Simulation summary

- WF<sub>6</sub> adsorption complex on clean Ru(0001), coverage 0.99 per nm², intact: r²SCAN+rVV10 shortest bond from adsorbate W to surface Ru 2.42 Å, shortest bond from adsorbate F to surface Ru 2.07 Å, largest change in W-F bond length on adsorption 0.297 Å